DFT results

Al₃As₂Sb (I-4m2) (Imm2 order) was studied in PBEsol, where its mean atomic volume equals 24.9 Å³ per atom.